DFT results

We ran HSE06 on r2SCAN geometries on an O atom (bonded to 1 In and 2 Ga; 3.46 Å from the defect) at interstitial H (charge -1; as H on metal; nearest metals Zn at 1.7 Å, Ga at 1.9 Å, In at 3.0 Å, In at 3.3 Å and Zn at 3.4 Å) in amorphous InGaZnO4 (remark: such values missed their lab check; a learned potential made the glass; usually not the lowest form at this charge) and found that its electric quadrupole coupling constant C_Q of the O-17 nucleus is 4.75 MHz.